r²SCAN run on CuMnMg2Si2 (P4/nmm, No. 129) finished: theoretical density = 3.83 g/cm3, E_hull (compound itself excluded from the hull) = 59 meV per atom, cohesive energy E_c = 3.51 eV per atom, density of states at the Fermi level = 0.32 per eV per atom